First-principles data

[SevenNet-0 (machine-learned potential)] NbWSi4 (Cmmm): G_VRH = 61.54 GPa, isotropic Young's modulus in the Voigt–Reuss–Hill (VRH) scheme = 168.0 GPa, ν_H = 0.365, isotropic aggregate V_P = 6.221 km s⁻¹, transverse acoustic velocity v_T in polycrystalline form = 2.872 km s⁻¹, Debye characteristic temperature from elastic data = 395.6 K
[DFT (LDA)] GePbSi2C3Sn (Pm): computed energy gap = 0.00 eV
[DFT-PBEsol] indium arsenide (Pa-3), (001) face, 7.4 Å thick (remark: doubtful: the cells may differ in a second way, such as a distortion that only some of them made, so their differences needn't come from the stated change): ionisation energy = 5.13 eV [experiment: InAs (F-43m): ionisation energy 5.42 eV]
[DFT (LDA)] Y2InAlO6 (R3): computed energy gap = 3.57 eV
[DFT-HSE06] scrutinyite-type tin dioxide, (100) face, 9.6 Å thick: ionisation energy = 9.06 eV [experiment: SnO2 (P42/mnm): ionisation energy 7.9 eV (valence band maximum relative to vacuum)]
[DFT-r2SCAN] LaCu3Pt2 (P6/mmm): volume = 16.8 Å3/atom
[optB88-vdW] ZrSnSe4 (P2/m), free-standing 2D crystal, 1-layer slab: computed energy gap = 0.00 eV
[PET-OMat-S (machine-learned potential)] tetragonal BTO (P4mm), neutral Ti_Ba, vs. pure elements, 40 atoms/cell: energy of formation = 2.08 eV
[revTPSS] 3R-molybdenum diselenide, free-standing 2D crystal, N = 5 layers (remark: doubtful): ionisation energy = 4.74 eV
[LDA (VWN)] FeB-type HfSi (Pnma): DOS within ~0.2 eV of E_F = 0.228 states/eV per atom
[DFT-PBEsol] zinc metastannate (R32), neutral Zn_Sn, 40 atoms per supercell: average displacement of first-nearest-neighbor atoms away from the defect site = 0.017 Å, maximum host-atom displacement = 0.125 Å
[DFT-PBEsol] SnSSe, neutral V_Sn (next to 2 S and 4 Se) in a sheet, 27 atoms per supercell: out-of-plane distance between the outermost atoms = 3.788 Å, average displacement of first-nearest-neighbor atoms away from the defect site = -0.097 Å, maximum host-atom displacement = 1.108 Å
[HSEsol] wurtzite AlN (P63mc), (10-10) surface, 10.8 Å film: electron affinity = 2.75 eV [experiment: AlN (P63mc): electron affinity 1.9 eV]
[PBE+D3(BJ)] Hf4ZrS10 (C2/m), free-standing 2D crystal, 1-layer slab: formation energy per atom = -1.61 eV/atom
[DFT (LDA)] InAlPAs (R3m), (11-20) surface, 4.1 Å film: computed min. direct gap = 1.977 eV
[DFT-r2SCAN] SnSi3 (R3m): computed min. direct gap = 0.638 eV
[DFT-PBE] MoPb2 (P6222), (0001) face, 10.1 Å thick: vacuum work function = 4.16 eV
[DFT-PBE] silicon nitride, (0001)-cut slab, ca. 7 Å thick, outermost nitrogen exchanged for phosphorus: ionisation energy = 5.94 eV
[DFT-PBEsol] PdPtTe2 (P-3m1), (11-20) surface, 4.2 Å film: vacuum work function = 4.17 eV
[DFT (LDA)] YGaAl2N4 (P3m1), neutral N vacancy (next to 1 Al), 32-atom cell, from the pure elements (remark: doubtful: it includes the strain energy of another functional's geometry): energy of formation = 4.19 eV
[DFT-PBEsol] Li2VBiO6 (R3): formation energy per atom = -1.76 eV/atom
[DFT-PBEsol] InBN2 (P3m1) (remark: doubtful): static k value = 24.2
[RPBE] cubic lithium sulfide, (110) face, 6.0 Å thick: electron affinity = 1.52 eV
[DFT-PBEsol] TiNiSi4 (R-3m), Pd_Ni, 1-in-4 replacement: DOS within ~0.4 eV of E_F = 0.362 states/eV per atom